Compound	Symmetry	Method	Shear modulus [GPa]	Young's modulus [GPa]
monoclinic VMoAlGe₃	No. 5	r2SCAN meta-GGA	103	251
orthorhombic ScCrO₃ (scandium chromite)	No. 62	r2SCAN meta-GGA	107	276
rhombohedral MgMnAl₂O₆	No. 148	r2SCAN meta-GGA	139	347
monoclinic CoMnF₆	No. 15	r2SCAN+U	34	74
LiFe5O4F8	Cmmm	r2SCAN+U	62	160
Ag10Cu8Mg2O15	I41/a	r2SCAN+rVV10	16	47
monoclinic AlBO₃ (aluminum orthoborate)	No. 12	r2SCAN meta-GGA	188	453
rhombohedral Zr₄MoC₅	No. 166	r2SCAN meta-GGA	179	434
tetragonal Pd₇Pt₆Cu₁₉	No. 123	r2SCAN meta-GGA	51	140
tetragonal LuMnCoSi₂	No. 129	r2SCAN meta-GGA	98	242
orthorhombic Mg₂HgCdTe₄	No. 31	r2SCAN+rVV10	13	34
trigonal LiMnRh₄Al₆	No. 164	r2SCAN meta-GGA	79	203